{"formula": "TaNbW₂", "sg": "No. 216", "xc": "PET-OMAD-S (machine-learned potential)", "lowest optical phonon at the zone centre (negative if imaginary) [cm⁻¹]": 145.5}
{"formula": "ZnSnO₂", "sg": "No. 99", "case": "at p = 6 GPa", "xc": "rev-vdW-DF2", "lattice constant a [Å]": 3.836, "lattice constant c [Å]": 3.932, "density [g/cm³]": 6.203, "mean distance to the nearest neighbour [Å]": 2.058, "shortest distance from Zn to its first shell of neighbours [Å]": 2.005, "longest distance from Zn to its first shell of neighbours [Å]": 2.005}